hexagonal BiSnPt2 (space group P-6m2, hexagonal), neutral Bi-on-Pt antisite defect (BiPt), pure-element reservoirs, 32-atom supercell
functional: MACE-MPA-0 (machine-learned potential)
E_form: 2.32 eV

Mg2Ga3AlO8 (space group R3m), neutral O vacancy (next to 2 Ga and 2 Mg), 28-atom cell, from the pure elements
functional: SevenNet-l3i5 (machine-learned potential)
E_form: 5.47 eV

Y3Pd2Zn (space group P-3m1), neutral Y vacancy (next to 4 Pd and 4 Zn), 36-atom cell, from the pure elements
functional: r2SCAN
E_form: 1.86 eV

tetragonal AgPd2Ca3 (space group P4/mmm, tetragonal), neutral Ag-site vacancy (VAg), pure-element reservoirs, 24-atom supercell
functional: r²SCAN+SOC
remark: doubtful: it includes the strain energy of another functional's geometry
E_form: 0.63 eV

PbAl2TiO6 (space group C2/c), neutral H interstitial, 40-atom cell, from the pure elements
functional: r2SCAN
E_form: 1.40 eV

Na2PbMnBr6 (space group R3), neutral Br vacancy (site 1 of 2), 30-atom cell, from the pure elements
functional: HSE06
remark: doubtful: it includes the strain energy of another functional's geometry
E_form: 3.28 eV

TiMo3S7Se (space group Pm), neutral S vacancy (site 3 of 7), 24-atom cell, from the pure elements
functional: r²SCAN+D3(BJ)
E_form: 2.60 eV

tetragonal In2K3Br5 (space group I4/mmm, tetragonal), neutral K-site vacancy (VK) (site 1 of 2), pure-element reservoirs, 30-atom supercell
functional: r²SCAN+rVV10
remark: doubtful: it includes the strain energy of another functional's geometry
E_form: 3.65 eV

tetragonal PtRuW2 (space group I4/mmm, tetragonal), neutral Pt-site vacancy (VPt), pure-element reservoirs, 32-atom supercell
functional: OFR2
remark: doubtful: it includes the strain energy of another functional's geometry
E_form: 4.34 eV

CdZn2Se3 (space group I-4m2), neutral Zn interstitial, 30-atom cell, from the pure elements
functional: HSE06
remark: doubtful: it includes the strain energy of another functional's geometry
E_form: 2.72 eV

Zr2TiAl3 (space group P63/mmc), neutral Ti vacancy, 36-atom cell, from the pure elements
functional: vdW-DF3-opt2
remark: doubtful: it includes the strain energy of another functional's geometry
E_form: 1.22 eV

tetragonal InNi6V (space group P4/mmm, tetragonal), neutral In-on-Ni antisite defect (In_{Ni}) (next to 8 Ni and 4 V), pure-element reservoirs, 32-atom supercell
functional: r²SCAN-L
remark: doubtful: it includes the strain energy of another functional's geometry
E_form: 1.86 eV

trigonal Ti3ZrC2Se2 (space group P3m1, trigonal), neutral Se self-interstitial (Se_{i}), pure-element reservoirs, 32-atom supercell
functional: MACE-MPA-0 (machine-learned potential)
E_form: 4.95 eV

CsFe2S3 (space group C2/m), neutral Cs vacancy, 24-atom cell, from the pure elements
functional: r2SCAN
remark: doubtful: it includes the strain energy of another functional's geometry
E_form: 3.81 eV

Mn2AgSnSe4 (space group I-42m), neutral Sn vacancy, 32-atom cell, from the pure elements
functional: PBEsol
remark: doubtful: a reported test of magnetic order or of stability may not show what is said of it
E_form: 0.55 eV

cubic MoWTa2 (space group F-43m, cubic), neutral W-site vacancy (VW), pure-element reservoirs, 32-atom supercell
functional: PBEsol
E_form: 4.37 eV